Calculated properties

According to r2SCAN+rVV10, orthorhombic Li4IBrCl2 (Pmn21, no. 31) has a number of 5p electrons per iodine atom in filled states of 5.7, an I 5p-band center vs. VBM (occupied states) of -0.51 eV, a number of 4p electrons per bromine atom in filled states of 5.7, a Br 4p-band center vs. VBM (occupied states) of -1.45 eV, a number of 3p electrons per chlorine atom in filled states of 5.8 and a Cl 3p-band center vs. VBM (occupied states) of -2.21 eV.
At the r²SCAN level, Rb2(O2)(OH) (Fmmm) shows an E_form of -1.14 eV per atom.
According to r²SCAN, tetragonal La2Au4Ga3Ge (P-4m2, no. 115) has an imaginary part of the interband dielectric function at 0.5 eV of 69, an imaginary part of the interband dielectric function at 0.75 eV of 36, an imaginary part of the interband dielectric function at 1 eV of 27, an imaginary part of the interband dielectric function at 1.25 eV of 20, an imaginary part of the interband dielectric function at 1.5 eV of 19 and an imaginary part of the interband dielectric function at 2 eV of 18.
At the r²SCAN level, tetragonal ZrCuSiAs (P4/nmm, no. 129) shows a V_zz(Zr) of 1.71 ×10²¹ V/m², a Zr-site field-gradient asymmetry parameter of 0.00, a magnitude of C_Q(Zr) of 7.27 MHz, a highest nuclear quadrupole resonance frequency of zirconium of 2.18 MHz, a V_zz(Cu) of 1.64 ×10²¹ V/m² and a Cu-site field-gradient asymmetry parameter of 0.00.